First-principles data

optB86b-vdW on r2SCAN geometries run on cubic Mo3Al (Pm-3n), vacancy-assisted Li migration, Mo sublattice, paired with V_Mo, rich limits at the elemental references or the onset of spontaneous vacancy formation, other compounds not considered (remark: the same calculation in r2SCAN missed its lab check; an upper bound; diffusion in real samples may be far faster) finished: Q with thermal equilibrium vacancies (Mo-rich limit) = 5.74 eV, Q with thermal equilibrium vacancies (Al-rich limit) = 5.44 eV
r2SCAN+rVV10 run on TiN(111), with a full layer of O in the places of the next N, and H on one O in three, band of the skeletal bend at Ti bonded to three N and three O (mixed with the motion of the slab's own bonds; 4 modes per cell), 0.9 nm² cell (remark: an idealized termination; less sure, as it couples to atoms that were held) finished: share of the assigned vibration in the band = 64 %
r2SCAN+rVV10 on rev-vdW-DF2 geometries run on adsorbate-free Cu(110) surface, ordered monolayer of the thiol C8H18S (R-SH → RS* + ½ H2, R = octyl), 3.72 molecules/nm², 1 per cell (remark: not checked against measurements; without the metal adatoms that real thiolates bind; a thicker slab binds a little more weakly) finished: SAM formation energy per molecule vs the unfunctionalized surface and gas-phase precursor (negative if exothermic) = -2.27 eV
HSE06 hybrid DFT run on GaN(0001)–HfO2 interface structure, N atom (bonded to 4 Ga at 1.88 to 2.04 Å; 1.9 Å from the defect's centre; 1.5 Å into the GaN from the interface at the Ga face (0001) of GaN) at a Ga dangling bond (backed by three N) (charge +1; 1.2 Å into the GaN from the interface at the Ga face (0001) of GaN) in a stack (remark: one small model of the interface) finished: N IAO charge (ground state) = -0.86 e
optB88-vdW//rev-vdW-DF2 run on reaction NiCp(NO)* → Ni(NO)* + (Cp)* on Si-terminated NiSi2(111) precovered with 15.6 Si per nm², surface cell area 1.15 nm² (remark: the same calculation in rev-vdW-DF2 missed its lab check on clean surfaces' barriers; the surface itself rearranges; only an estimate, as no saddle converged) finished: activation energy from the adsorbed reactant = 1.25 eV, energy of the activated complex relative to the reactant in the gas phase = -0.51 eV
r2SCAN with half a core hole run on amorphous Ga-Zn-O with Ga:Zn = 1:1, O atom (neighbours Ga at 1.81 Å (which has 4 O), Zn at 1.91 Å (4 O), Zn at 1.96 Å (4 O); 2.28 Å from the defect) at an O vacancy (charge +2; the missing O was bonded to 2 Ga and 1 Zn; nearest metals Ga at 2.0 Å, Ga at 2.1 Å, Zn at 2.1 Å, Ga at 2.2 Å and Ga at 3.2 Å), 1 eV broadening applied, energy calibrant: measured ZnO peak (remark: such values missed their lab check; a learned potential made the glass; includes a lasting rearrangement of the glass) finished: O K-edge absorption threshold (taken at a cross-section of 0.25 Mb) = 531.97 eV, absorption-weighted mean photon energy ⟨E⟩ at the O K edge from 528 to 548 eV = 539.03 eV, energy of the 1st of 3 peaks in the oxygen K-edge X-ray absorption spectrum = 536.3 eV, O K-edge absorption peak energy (2nd of 3 peaks) = 542.3 eV, O K-edge absorption peak energy (3rd of 3 peaks) = 547.0 eV
RPBE//rev-vdW-DF2 run on dissociation of adsorbed SiH2Cl2 into adsorbed SiH2Cl and Cl on the Si-terminated C54-TiSi2(111) surface precovered with 4.4 CH3CH(CH3)O/nm², surface cell area 1.36 nm² (remark: the surface itself rearranges; the layer rearranges into a lower form than its reference; an adsorbed state may be short-lived; the layer has a lower arrangement that the search missed; counts from the reactant's rearranged layer; the top may be too high, as its layer is in a higher form than the reactant's; the search may have missed a lower arrangement of the layer; getting through the layer probably has a higher barrier; the reactant is unbound in this method, so this means little) finished: activation energy from the adsorbed reactant = 2.32 eV
HSE06 ΔSCF on r2SCAN geometries run on amorphous Ga-Zn-O with Ga:Zn = 2:1, Ga atom (neighbours O at 1.88, 1.90, 1.97 and 2.01 Å; H at 1.65 Å; nearest metal Ga at 2.94 Å; 1.65 Å from the defect) at an O vacancy holding one H (charge +1; as H on metal; the missing O was bonded to 2 Ga and 1 Zn; nearest metals Zn at 1.7 Å, Ga at 1.8 Å, Ga at 3.1 Å, Ga at 3.3 Å and Ga at 3.3 Å) (remark: not checked against measurements; a learned potential made the glass; without the cell's charged background, about 0.2 eV higher per unit of positive charge) finished: Ga 2p XPS binding energy shift vs. the mean over Ga atoms in the defect-free film = 0.05 eV
r2SCAN meta-GGA run on rutile (titanium dioxide), vanadium-for-Ti substitution, M_tot = 1 μ_B at q = 0, M_tot = 2 μ_B at q = -1 (remark: depends on the cell's size; the host also self-traps holes; such barriers missed their lab check, and real ones can be far lower) finished: classical hole-capture energy barrier from the crossing of the configuration-coordinate curves, initial charge -1 = 0.56 eV
LAK on r2SCAN+rVV10 geometries run on Hf-doped 2H-WS2 (P63/mmc) with 4.17% of W sites substituted (7.7×10²⁰ cm⁻³), bulk layered compound, periodic impurities in the neutral charge state, lattice vectors from r2SCAN+rVV10 before doping, SOC off (remark: not checked against measurements; its carriers just fill a band of the ordered array, and might be free in a random alloy) finished: calculated change in the gap between the host-like VBM and CBM on doping = -0.098 eV
r2SCAN meta-GGA run on amorphous CaMgSi2O6 with one added Ru atom, charge state +2, averaged over the lowest-energy site in each cell (remark: this method missed its lab check; a learned potential made the glass) finished: NN distance around Ru = 2.07 Å
binary-encounter-Bethe (BEB) theory on G0W0 levels//ωB97X-D3(BJ) run on gaseous FeBr(CO)2, name: bromodicarbonyliron (remark: not checked against measurements; a ground state's spin is unsure) finished: maximum total ionisation cross section by electron impact = 14.0 Å², electron impact energy at maximum σ_ion = 84 eV
HSE06 hybrid DFT run on W on In's site near the interface of amorphous HfO2 on amorphous In3GaZn2O8, 0.7 Å into the amorphous In3GaZn2O8 from interface 2, at a site bonded to 6 O (remark: one site in one model; one charge is only metastable; the glass itself may hold the carrier; not converged with the cell's size) finished: ε(+2/+1) − E_VBM, a-In3GaZn2O8 = 2.36 eV, thermodynamic transition level (+2/+1), energy below the conduction band minimum of amorphous In3GaZn2O8 = -0.09 eV, ε(+2/+1) − E_VBM, a-HfO2 = 2.35 eV, thermodynamic transition level (+2/+1), energy below the conduction band minimum of amorphous HfO2 = 3.21 eV
DFT (PBEsol) run on cubic tungsten (Im-3m), migration of the Mo_{W}–v_{W} pair, path: the lowest for long-range travel (remark: a rival form or path lies close; this method missed its lab check) finished: lowest principal value of the elastic dipole difference, saddle point minus orientation-averaged ground state (positive = expansive) = -4.9 eV, second-largest eigenvalue of the migration dipole tensor P_sad − ⟨Pgs⟩, ground state averaged over its orientations, positive sign for dilation = 4.2 eV, highest principal value of the activation elastic dipole tensor (saddle point minus orientation-averaged ground state, positive for expansion) = 4.3 eV
r2SCAN+rVV10 run on bare Pt(111) slab, surface Pt atom (bonded to 9 Pt, and to Si of the adsorbate; 0.1 Å above the adsorbate-free surface's top heavy atom) beside reacted Si2H6 (split into 2 × SiH (on Pt) and 4 × H (on Pt)), adsorbate coverage of 0.94 per nm² (remark: other products may be lower) finished: minimum bond distance r_min(Pt–Pt) = 2.65 Å, Pt-Pt bond length (max) = 2.97 Å, Pt(surface)-Si(adsorbate) bond distance = 2.25 Å
TASK run on C on O's site near the interface of amorphous Al2O3 on β-Ga2O3(-201), 3.4 Å into the β-Ga2O3 from interface 1 (remark: one site in one model; shallow levels aren't counted; includes a wider rearrangement of the stack; a more oxidized form may be more stable; its depth differs with its charge) finished: lowest-formation-energy charge state, EF at VBM of β-Ga2O3 = 4 e, favored defect charge state with the Fermi level at EC of β-Ga2O3 = -2 e